DFT results

crystal & space group & case & functional & remark & result \\
\hline
Y3Pd2Zn & P-3m1 & - & r2SCAN+rVV10 & - & density of states within about 0.4 eV of the Fermi level 0.615 states/eV per atom \\
In2GeGa2Te5 & Cm & Pb dopant on a Ga site (site 2 of 2), substitution level 1/6 & r2SCAN & - & lattice constant a 7.473 Å; lattice constant b 4.315 Å; lattice constant c 17.98 Å; mean distance from the doped site to its 6 nearest neighbours 3.192 Å; change in volume per atom 2.781 % \\
Sr3In4Ge2 & C2/m & - & SG4 & - & calculated band gap 0.0 eV \\
Mn2IrRh2PtAl2 & P-4m2 & - & PBEsol & - & net moment 1.1 μB/atom \\
SrMgRh4 & F-43m & neutral Rh monovacancy, 24-atom host supercell, chemical potentials taken from the elemental phases & HSE06 & doubtful: it includes the strain energy of another functional's geometry & defect formation energy 1.0 eV \\
CuCd2AlS4 & I-4 & - & HSE06 & - & energy of formation -0.9 eV/atom \\
In2GaAl5N8 & Cm & - & r2SCANh & - & calculated widest gap near the Fermi level 3.107 eV; calculated gap between filled and empty levels 3.107 eV \\
RhPd & P-3m1 & (10-11) face, slab thickness = 9.1 Å & r2SCAN & - & surface energy 2.1 J/m2 \\
ordered InP0.75As0.25 & P3m1 & Si dopant on an As site (site 1 of 2), substitution level 1/6 & r2SCAN & - & substitution energy 1.8 eV \\
PtCu2Al2 & P3m1 & - & r2SCAN & - & volume 15 Å³/atom \\
ScBiO3 & P2_1/c & (100) face, slab thickness = 13.0 Å & HSEsol+SOC & - & ionization energy 6.6 eV \\
Ba2SrS3 & Immm & - & r2SCAN+D4 & doubtful & mean electron mass 0.44 m_e \\
Ta2Co2Al & P4/mbm & (100) surface, 13.6 Å film & r2SCAN & - & density of states within about 0.2 eV of the Fermi level 0.708 states/eV per atom \\
Cs2ZnSnTe4 & I-42m & (100) face, slab thickness = 4.5 Å & r2SCAN+SOC & - & ionization energy 5.1 eV \\
Ca2Pd3Zn & R-3m & neutral Ca monovacancy, 24 atoms/cell & HSE06 & - & density of states within about 0.4 eV of the Fermi level 0.267 states/eV per atom \\
MoN & P63/mmc & Hf substituting for Mo (site 1 of 2), 1 in 36 & BLYP & doubtful: it includes the strain energy of another functional's geometry & substitution energy -2.4 eV \\
SrPdIn2Ga2 & Cmc2_1 & - & PET-OMat-S (machine-learned potential) & - & transverse speed of sound in a polycrystal 1.784 km/s; elastic Debye temperature 208.3 K \\
Pt3Sn2 & Pnma & - & PBEsol & - & energy of formation -0.4 eV/atom \\
YRuO3 & Pnma & - & MACE-MPA-0 (machine-learned potential) & - & bulk modulus 191 GPa \\
SrCa3Pt2Cu2Al8 & Cm & - & PET-OMat-S (machine-learned potential) & - & volume 20 Å³/atom \\
HfNb5C4 & P-1 & neutral Nb self-interstitial, 30-atom host supercell, chemical potentials taken from the elemental phases & r2SCAN-L & doubtful: it includes the strain energy of another functional's geometry & defect formation energy 5.2 eV \\
CoPt5Ni4 & P4/mmm & (110) face, slab thickness = 7.6 Å & r2SCAN & doubtful & work function 5.2 eV \\
Zr3CuN & Cmcm & - & TM & doubtful: it includes the strain energy of another functional's geometry & energy of formation -0.9 eV/atom \\
LaAgCuGe2 & I-4m2 & (100) surface, 6.4 Å film & HSE06 & doubtful: it includes the strain energy of another functional's geometry & surface energy 1.3 J/m2 \\
BaCaMnTe3 & Cmcm & As substituting for Te (6-fold site), 1 in 18 & PBEsol+DMFT & not the ground state & largest lasting moment of a d shell in the paramagnet 4.771 μB; largest instantaneous moment of a d shell 4.796 μB \\
Cu4Al2InGaO8 & C2/m & - & PBEsol & doubtful & static permittivity 10 \\
In6AlAs2Sb5 & Cm & neutral In monovacancy (site 5 of 6), 42-atom host supercell, chemical potentials taken from the elemental phases & r2SCAN+D3(BJ) & doubtful: it includes the strain energy of another functional's geometry & defect formation energy 3.1 eV \\
GdCr2Si2 & I4/mmm & (100) surface, 7.6 Å film & r2SCAN & - & net moment 2.9 μB/atom \\
Cd5STe4 & Imm2 & (100) surface, 4.5 Å film & PBEsol & - & surface energy 0.2 J/m2 \\
LiMn3S4F2 & P-3m1 & Ge dopant on a Mn site (next to 3 F and 3 S), substitution level 1/9 & r2SCAN+rVV10 & - & lattice constant a 3.413 Å; lattice constant c 15.96 Å; mean distance from the doped site to its 6 nearest neighbours 2.550 Å; change in volume per atom 1.855 % \\
FrPbSb & C2/m & - & PET-MAD-S 1.6 (machine-learned potential) & - & energy of formation -0.4 eV/atom \\
TiVO4 & P21/m & - & PBEsol+DMFT & - & largest lasting moment of a d shell in the paramagnet 0.962 μB; largest instantaneous moment of a d shell 1.580 μB \\